{"compound": "manganese niobate", "space_group": "P4_2/mnm", "method": "DFT-r2SCAN", "theoretical band-gap energy [eV]": 0.96}
{"compound": "Mg1 O4 Sr1 Ti1", "space_group": "Pnma", "method": "the learned potential PET-MAD, at its own relaxed structure and not DFT's", "V_0 (MLIP-relaxed structure) [A^3/atom]": 14.34, "E_f (MLIP energies, MLIP-relaxed geometries) [eV atom⁻¹]": -3.213, "MLIP energy above competing phases (MLIP-relaxed structures) [meV/atom]": 122}
{"compound": "Ge6 Mg1 Ni6", "space_group": "P6/mmm", "method": "DFT-r2SCAN", "crystal density [g/cm³]": 7.86, "ΔE vs. competing phases [meV/atom]": 72, "cohesive energy per atom [eV atom⁻¹]": 4.28, "DOS at the Fermi level [per eV per atom]": 0.54}
{"compound": "Mg1 Ni2 Sb2 V1", "space_group": "I-42d", "method": "DFT-PBE", "theoretical band-gap energy [eV]": 0.00}
{"compound": "Be3 Co1", "space_group": "I4/mmm", "method": "DFT-r2SCAN", "magnetic moment per atom [μB per atom]": 0.25}
{"compound": "Fe1 O4 Rb3", "space_group": "I-42m", "method": "DFT-PBE", "magnetic moment per atom [μB per atom]": 0.00}
{"compound": "Bi1 Fe1 Pd6", "space_group": "Fm-3m", "method": "DFT-r2SCAN", "crystal density [g/cm³]": 11.86, "ΔE vs. competing phases [meV/atom]": 41, "cohesive energy per atom [eV atom⁻¹]": 4.10, "DOS at the Fermi level [per eV per atom]": 0.18}
{"compound": "LiNbO3-type lead nickelate", "method": "DFT-HSE06", "enthalpy of formation [eV atom⁻¹]": -1.05}